r²SCAN+rVV10 predicts that the reaction Hacac → acac* + H* (by O-H scission; Hacac = acetylacetone (enol)) on bare W(110) (1.13 nm² cell) has an O–H separation at the saddle point for the bond that breaks of 1.30 angstrom and a lower limit of the transition-state imaginary frequency of 1357 cm-1.